Compound, Symmetry, Case, Functional, Remark, Result
"N2O adsorbed on clean Si(100)-(2×2), primitive cell, buckled dimers", -, "coverage 0.85 per nm², intact", rev-vdW-DF2//r²SCAN+rVV10, "the same calculation in r2SCAN+rVV10 missed its lab check; at best metastable, as a reacted form is lower in r2SCAN+rVV10", adsorption energy (negative if bound) -0.99 eV
Si-Si bond-breaking attack of HF2⁻(aq) on the Si(OH)3-SiH3 cluster model of silicon, -, "6 further explicit waters, etchant at 1 mol/L, associative path", ωB97M-V/C-PCM//B3LYP-D4, this method missed its lab check; the change with temperature is unreliable, "log10 of the Eyring rate per bond in s⁻¹ (80 °C, 1 mol/L of etchant) 1.7"
Cu2O, Pn-3m, "vacancy of O, charge 0", r2SCAN, such values missed their lab check, initial-state O 1s binding-energy shift from the perfect crystal (mean over 4 atoms 3.4 Å from the defect's centre) -0.18 eV
adsorbed SiN(CH3)2 on the Ni-terminated (100) surface of δ-Ni2Si (axis convention b < a < c), -, -, rev-vdW-DF2, this method missed its lab check, "formation energy (against CH4(g), NH3(g), SiH4(g) and H2(g)) 0.20 eV"
low-density a-InGaZnO4 (ρ = 5.24 g/cm³), -, "O atom (bonded to 1 In and 2 Ga at 1.85 to 2.14 Å), defect-free, quenched sample 7", HSE06 on r²SCAN geometries, such values missed their lab check; a learned potential made the glass, quadrupole coupling C_Q of ¹⁷O 5.97 MHz
bulk PdCl2, Pnnm, etch reaction PdCl2(s) + Hacac(g) → PdCl(acac)(g) + HCl(g), RPBE//r²SCAN+rVV10, only r2SCAN+rVV10 has a lab check's verdict, overall reaction energy per atom removed 1.13 eV
HfO2, P42/nmc, Ti on Hf's site, HSE06, this charge state isn't settled, "distance from the Ti atom to its nearest neighbour, O (charge -2) 2.19 Å; displacement of the Ti atom from the lattice site (charge -2) 0.02 Å; distance from the Ti atom to its nearest neighbour, O (charge -4) 2.15 Å; displacement of the Ti atom from the lattice site (charge -4) 0.09 Å"
single chromium adatom on suspended monolayer HfS2 (1T polytype) without defects, -, at the transition state for passing through, r²SCAN+rVV10, -, distance from the sheet's mid-plane 0.33 Å; Bader charge of Cr 0.85 e; shortest Cr-S distance 2.33 Å; shortest Cr-Hf distance 2.56 Å; deformation energy of the sheet 3.47 eV